{"formula": "low-density a-InGaZnO4 model with ρ = 4.75 g·cm⁻³", "case": "O atom (bonded to 2 In, 1 Ga and 1 Zn; 3.06 Å from the defect) at interstitial H (charge -1; as a hydroxyl; nearest metals Zn at 2.5 Å, In at 2.6 Å, Zn at 2.6 Å, In at 3.0 Å and Zn at 3.0 Å)", "xc": "r²SCAN", "remark": "not checked against measurements; a learned potential made the glass; it may ionize in a larger cell; metals trap two of the electrons, and in HSE06 such forms are almost never as stable as charge +1; without the cell's charged background, about 0.2 eV higher per unit of positive charge; with the core hole its sign may differ", "O 1s XPS binding energy shift (initial-state approximation) referenced to the mean of all O sites in the defect-free film [eV]": 0.04, "initial-state O 1s core-level binding energy shift relative to the same atom in the defect-free structure [eV]": -0.30}